DFT results

| Crystal | Space group | Case | Functional | Remark | Result |
|---|---|---|---|---|---|
| Sr₂InO₄ | I4/mmm | - | HSE06 hybrid DFT | - | enthalpy of formation -1.95 eV per atom |
| Ba₂PoTe | P4/mmm | - | PBEsol0 | - | energy relative to the composition-weighted average of BaPo and BaTe in their Fm3̄m forms 3.711 meV atom⁻¹ |
| TaRhCu₂ | I4/mmm | - | PET-MAD-S 1.6 (machine-learned potential) | without LO-TO splitting | highest-frequency Γ mode without LO–TO splitting 236 1/cm |
| CsCdP | P6̄m2 | - | PET-OMat-S (machine-learned potential) | - | enthalpy of formation -0.32 eV per atom |
| ordered ReS₁.₅Te₀.₅ | Pm | - | HSE06+D3(BJ) | - | mean atomic volume 18.5 Å³ per atom |
| HfTaCu | P4/mmm | - | DFT (PBEsol) | - | lowest q = 0 optical phonon frequency ν_opt (minus sign if imaginary) 67.67 1/cm |
| BaAg₂TiF₈ | P2/m | P = 8 GPa | DFT (PBEsol) | - | total (electronic + ionic) dielectric constant 9.4 |
| Ta2NbSi2C5 | P3m1 | - | HSE06 hybrid DFT | - | calculated energy gap 0.00 eV |
| GaNbO₄ | Pnc2 | - | optB88-vdW | doubtful: it includes the strain energy of another functional's geometry | enthalpy of formation -2.60 eV per atom |
| SrInAs | P3m1 | - | PET-OMat-S (machine-learned potential) | - | lowest q = 0 optical phonon frequency ν_opt (minus sign if imaginary) 98.23 1/cm; average κ_L at 300 K 2.944 W/(m·K); phonon thermal conductivity κ_ph in the plane normal to c at 300 K 3.121 W/(m·K); κ_L,c(300 K) 2.590 W/(m·K); average lattice thermal conductivity of the isotopically pure crystal at 300 K 2.947 W/(m·K) |
| ordered RuGe₀.₂₅Si₀.₇₅ | R3 | P = 4 GPa | optB86b-vdW | - | calculated minimum direct energy gap 0.300 eV |
| ZrV5C6 | P4/mmm | - | DFT (PBEsol) | - | lowest q = 0 optical phonon frequency ν_opt (minus sign if imaginary) 123.0 1/cm |